Calculated properties

When a film of Pnma gadolinium scandate (110) on Cmc21 disilicon dinitride oxide (100) is calculated with r2SCAN+rVV10, the minimum atom–atom distance between film and substrate is 1.62 Å.
When cubic ZrH3 in Pm-3n is calculated with r2SCAN meta-GGA, the density is 5.48 g cm⁻³, the energy above the convex hull of competing phases is 72 meV atom⁻¹, the E_coh is 3.58 eV atom⁻¹ and the DOS(EF) is 0.21 per eV per atom.
We ran r2SCAN+rVV10 with HSE06 band edges on Fm-3m AgCl(110) on Pbam Ca2SnO4(101) and found that its valence band lineup (film measured from the substrate) is 1.07 eV and its conduction band lineup (film measured from the substrate) is -1.05 eV.
We ran r2SCAN+rVV10 on a film of Fm-3m aluminum(110) on C2/m gallium oxide (100), fit 2 and found that its minimum atom–atom distance between film and substrate is 1.85 Å and its dipole potential step across the interface is 0.493 eV.
When tetragonal NdPtAl3 in I4mm is calculated with DFT (PBEsol), the compression modulus is 102 GPa.
We ran HSE06+SOC on the interface of In0.875Al0.125As with In0.625Al0.375As0.6875Sb0.3125 on In0.875Al0.125As(001) and found that its conduction band lineup (second layer measured from the first layer) is 0.437 eV, its valence band lineup (first layer measured from the second layer) is -0.212 eV, its calculated energy gap of the first layer is 0.567 eV and its calculated energy gap of the second layer is 0.791 eV.
We ran r2SCAN+rVV10 on a film of Fm-3m platinum(111) on I41/a calcium tungstate (112), fit 2 (remark: this method failed a lab check: work of separation) and found that its work per unit area to separate the interface into two free surfaces is 0.736 J/m2.
We ran r2SCAN+rVV10 with HSE06 band edges on the Fm-3m scandium nitride (100)/Ia-3 scandium oxide (100) heterointerface and found that its valence band lineup (film measured from the substrate) is 2.03 eV and its conduction band lineup (film measured from the substrate) is -2.73 eV.
When the (10-10) surface of trigonal CuBeAlSi2S7 in P31 is calculated with r2SCAN meta-GGA (remark: may be polar), the γ_surf is 0.45 J/m2.
When half-Heusler TiFeSb is calculated with r2SCAN meta-GGA, the heat of formation is -0.36 eV atom⁻¹.
We ran r2SCAN+rVV10 on P-3m1 MgBr2(0001) on R-3m YOF(0001) and found that its work per unit area to separate the interface into two free surfaces is 0.292 J/m2, its minimum atom–atom distance between film and substrate is 3.37 Å and its dipole potential step across the interface is -0.310 eV.
We ran HSE06+SOC on the interface of In0.4375Ga0.5625As with In0.5Al0.5As0.6875Sb0.3125 on In0.375Al0.625As(001) and found that its conduction band lineup (second layer measured from the first layer) is 0.582 eV, its valence band lineup (first layer measured from the second layer) is -0.284 eV, its calculated energy gap of the first layer is 0.719 eV and its calculated energy gap of the second layer is 1.02 eV.
When a film of Im-3m niobium(111) on R-3m RbYS2(0001) is calculated with r2SCAN+rVV10 (remark: this method failed a lab check: work of separation), the work per unit area to separate the interface into two free surfaces is 0.272 J/m2.
When CrB-type YSi is calculated with r2SCAN meta-GGA, the heat of formation is -0.90 eV atom⁻¹. Experimentally, it has a formation enthalpy of -135 kJ/mol (298 K).
When Sn(100) on TaC(001) (rock salt structure) is calculated with r2SCAN+rVV10, the reversible work per unit area to separate the interface into two free surfaces is 1.19 J/m2, the work of adhesion (capped at twice the metal surface energy) is 1.19 J/m2, the Young contact angle θY is 0 degrees and the interface distance d_int is 2.74 Å.
We ran r2SCAN+rVV10 on P-3m1 CaO2H2(0001) on Fm-3m MgO(100) and found that its work per unit area to separate the interface into two free surfaces is 0.715 J/m2, its minimum atom–atom distance between film and substrate is 1.61 Å and its dipole potential step across the interface is -1.27 eV.